Calculated properties

Si: silicon with 1 B and 2 O added, and 2 Si removed, in charge state −1, structure 48afd5; PBEsol; total energy change from the initial state -0.66 eV